DFT results

Compound & Space group & System & Theory & Result \\
\hline
La$_{2}$OsRhSi$_{4}$ & #38 & +2% uniaxial strain along [100], other dimensions held & r²SCAN & avg. NN distance r$_{NN}$ 2.611 Å; minimum distance from Os to its nearest neighbors 2.396 Å; maximum first-shell bond length around osmium 2.427 Å \\
Pb$_{3}$SnTe$_{4}$ & #65 & - & r²SCAN & density 7.574 g/cm^3; avg. NN distance r$_{NN}$ 3.231 Å; a 9.190 Å; unit-cell edge length b 12.99 Å; unit-cell edge length c 4.593 Å; mean distance d$_{avg}$ of the 6 nearest atoms from the Te site 3.249 Å \\
ordered Y$_{2}$Se$_{0.5}$Te$_{2.5}$ & #12 & +2.4% biaxial strain in the (010) plane, other dimensions held & r²SCAN & E(ε) − E(0) 9.254 meV atom⁻¹; average in-plane stress (tensile positive) 1.726 GPa \\
Sc2Hf2Pd9Pt3 & I4/mmm & - & GGA-PBEsol & average volume per atom 15.4 Å3/atom \\